According to r²SCAN-D4//ωB97X-D3(BJ), the gas-phase ion-pair formation e⁻ + AsH2Ph → AsH2⁻ + Ph⁺ + e⁻ (remark: not checked against measurements) has a thermochemical threshold at 0 K of 9.95 eV.
At the ωB97M-V//ωB97X-D3(BJ) level, the IrCl₃⁻ + Br dissociation channel of electron attachment to an isolated IrCl₃Br molecule (remark: not checked against measurements; includes a large, rough spin-orbit shift; a ground state's spin is unsure) shows a thermochemical threshold at 0 K of -2.03 eV.
According to ωB97M-V//ωB97X-D3(BJ), dissociative electron ionisation of an isolated CH$_{3}$I molecule into CH$_{2}$I⁺, atomic hydrogen and 2 outgoing electrons has a thermochemical threshold at 0 K of 12.65 eV.
At the ωB97M-V//ωB97X-D3(BJ) level, the gas-phase dissociative ionization e⁻ + SnH3(CF3) → SnH2(CF3) + H⁺ + 2 e⁻ (remark: not checked against measurements) shows a thermochemical threshold at 0 K of 16.67 eV.
According to r²SCAN-D4//ωB97X-D3(BJ), the reaction YI(g) + e⁻ → Y⁺(g) + I⁻(g) + e⁻ (remark: not checked against measurements; a ground state's spin is unsure) has a thermochemical threshold at 0 K of 6.57 eV.
According to r²SCAN-D4//ωB97X-D3(BJ), the gas-phase dissociative electron attachment e⁻ + Ti(OtBu)3 → Ti(OtBu)2 + OtBu⁻ (remark: not checked against measurements) has a thermochemical threshold at 0 K of 3.01 eV.
At the CCSD(T)//ωB97X-D3(BJ) level, the ionizing electron–PCl$_{2}$(SH) collision in the gas phase that yields the PCl$_{2}$ cation, a neutral SH fragment and 2 free electrons (remark: not checked against measurements) shows a thermochemical threshold at 0 K of 11.20 eV.
At the PBE0-D3(BJ)//ωB97X-D3(BJ) level, the gas-phase dissociative electron attachment e⁻ + (CH2SiCl2)2 → C2H4Cl3Si2⁻ (SMILES Cl[Si]1C[Si](Cl)(Cl)C1) + Cl (parent molecule: 1,1,3,3-tetrachloro-1,3-disilacyclobutane) (remark: not checked against measurements) shows a thermochemical threshold at 0 K of 2.41 eV.
According to B2GP-PLYP-D3(BJ)//ωB97X-D3(BJ), the gas-phase dissociative electron attachment e⁻ + ZnMe(SiCl3) → ZnMe⁻ + SiCl3 (remark: not checked against measurements) has a thermochemical threshold at 0 K of 2.31 eV.
According to ωB97M-V//ωB97X-D3(BJ), the gas-phase ion-pair dissociation e⁻ + TeO$_{2}$Br → TeO$_{2}$⁺ + Br⁻ + e⁻ (remark: not checked against measurements) has a thermochemical threshold at 0 K of 8.15 eV.
According to B2GP-PLYP-D3(BJ)//ωB97X-D3(BJ), the gas-phase dissociative electron attachment e⁻ + Ru(acac)3 → Ru(acac)2⁻ + acac (acac: acetylacetonato) (remark: not checked against measurements) has a thermochemical threshold at 0 K of 2.01 eV.
According to PBE0-D3(BJ)//ωB97X-D3(BJ), the gas-phase ion-pair formation e⁻ + SnMe3F → SnMe2F⁺ + CH3⁻ + e⁻ (remark: not checked against measurements) has a thermochemical threshold at 0 K of 10.01 eV.
At the PBE0-D3(BJ)//ωB97X-D3(BJ) level, the gas-phase dissociative ionization e⁻ + Ir(acac)(cod) → Ir(acac)⁺ + cod + 2 e⁻ (acac: acetylacetonato, cod: 1,5-cyclooctadiene) (remark: not checked against measurements) shows a thermochemical threshold at 0 K of 11.99 eV.
According to B2GP-PLYP-D3(BJ)//ωB97X-D3(BJ), the gas-phase dissociative ionization e⁻ + Ti(O)H → TiH + O⁺ + 2 e⁻ (remark: not checked against measurements) has a thermochemical threshold at 0 K of 20.82 eV.
According to CCSD(T)//ωB97X-D3(BJ), dissociative electron attachment to gas-phase MnI(CO) producing MnI⁻ and CO (remark: not checked against measurements; spin-contaminated) has a thermochemical threshold at 0 K of -1.19 eV.
According to r²SCAN-D4//ωB97X-D3(BJ), OH⁻ formation from gaseous CoF$_{2}$(OH) by electron-induced ion-pair dissociation, leaving CoF$_{2}$⁺ (remark: not checked against measurements) has a thermochemical threshold at 0 K of 11.63 eV.
According to B2GP-PLYP-D3(BJ)//ωB97X-D3(BJ), the gas-phase dissociative electron attachment e⁻ + TiCpBr3 → TiBr3 + Cp⁻ (remark: not checked against measurements) has a thermochemical threshold at 0 K of 1.81 eV.
At the PBE0-D3(BJ)//ωB97X-D3(BJ) level, the gas-phase dissociative electron attachment e⁻ + Hf(MeCp)2Me → Hf(MeCp)2⁻ + CH3 (remark: not checked against measurements) shows a thermochemical threshold at 0 K of 2.87 eV.
At the B2GP-PLYP-D3(BJ)//ωB97X-D3(BJ) level, the gas-phase ion-pair formation e⁻ + Si(NMe2)3(OMe) → Si(NMe2)2(OMe)⁺ + NMe2⁻ + e⁻ (remark: not checked against measurements) shows a thermochemical threshold at 0 K of 9.01 eV.
At the ωB97M-V//ωB97X-D3(BJ) level, the process MoCl$_{3}$Br(g) + e⁻ → MoCl$_{3}$(g) + Br⁺(g) + 2e⁻ (remark: not checked against measurements) shows a thermochemical threshold at 0 K of 14.32 eV.
At the B2GP-PLYP-D3(BJ)//ωB97X-D3(BJ) level, the gas-phase dissociative electron attachment e⁻ + n-C5H12 → CH3CH2CH2CH2CH2 + H⁻ (parent molecule: pentane) (remark: not checked against measurements) shows a thermochemical threshold at 0 K of 3.71 eV.
According to ωB97M-V//ωB97X-D3(BJ), the gas-phase ion-pair formation e⁻ + MoF5(SMe) → MoF4(SMe)⁺ + F⁻ + e⁻ (remark: not checked against measurements) has a thermochemical threshold at 0 K of 8.96 eV.
According to PBE0-D3(BJ)//ωB97X-D3(BJ), NH$_{2}$⁻ formation from gaseous VO(NH$_{2}$)$_{3}$ by electron-induced ion-pair dissociation, leaving VO(NH$_{2}$)$_{2}$⁺ (remark: not checked against measurements) has a thermochemical threshold at 0 K of 10.34 eV.
At the B2GP-PLYP-D3(BJ)//ωB97X-D3(BJ) level, the gas-phase dissociative ionization e⁻ + SnCl3Br → SnCl3⁺ + Br + 2 e⁻ (remark: not checked against measurements) shows a thermochemical threshold at 0 K of 11.68 eV.
At the ωB97M-V//ωB97X-D3(BJ) level, dissociative electron ionisation of an isolated CoI$_{2}$ molecule into CoI⁺, atomic iodine and 2 outgoing electrons (remark: not checked against measurements; includes a large, rough spin-orbit shift) shows a thermochemical threshold at 0 K of 11.13 eV.
According to PBE0-D3(BJ)//ωB97X-D3(BJ), the gas-phase dissociative electron attachment e⁻ + PtMe2 → PtMe⁻ + CH3 (remark: not checked against measurements) has a thermochemical threshold at 0 K of 1.28 eV.
At the ωB97M-V//ωB97X-D3(BJ) level, the electron-induced ionization and fragmentation of an isolated Sn(OAc) molecule into atomic tin and a rearranged OAc⁺ ion (2 outgoing electrons) (remark: not checked against measurements; an atom's spin-orbit lowering may be too small) shows a thermochemical threshold at 0 K of 11.71 eV.
At the CCSD(T)//ωB97X-D3(BJ) level, the process SiOI$_{2}$(g) + e⁻ → SiOI(g) + I⁺(g) + 2e⁻ (remark: not checked against measurements) shows a thermochemical threshold at 0 K of 12.90 eV.
At the r²SCAN-D4//ωB97X-D3(BJ) level, the gas-phase dissociative ionization e⁻ + SnMe2(OMe)2 → SnMe2(OMe)⁺ + OCH3 + 2 e⁻ (remark: not checked against measurements) shows a thermochemical threshold at 0 K of 9.77 eV.
At the ωB97M-V//ωB97X-D3(BJ) level, the gas-phase dissociative ionization e⁻ + Ir(thd)(CO)2 → Ir(CO)2⁺ + thd + 2 e⁻ (thd: 2,2,6,6-tetramethyl-3,5-heptanedionato) (remark: not checked against measurements; a ground state's spin is unsure) shows a thermochemical threshold at 0 K of 12.97 eV.
At the r²SCAN-D4//ωB97X-D3(BJ) level, the gas-phase dissociative ionization e⁻ + Ta(NEtMe)2 → Ta(NEtMe)⁺ (rearranged) + NEtMe + 2 e⁻ (remark: not checked against measurements; a ground state's spin is unsure) shows a thermochemical threshold at 0 K of 10.10 eV.
According to ωB97M-V//ωB97X-D3(BJ), the gas-phase dissociative electron attachment e⁻ + ZnEt(OSiH3) → Zn(OSiH3)⁻ + C2H5 (remark: not checked against measurements) has a thermochemical threshold at 0 K of 0.90 eV.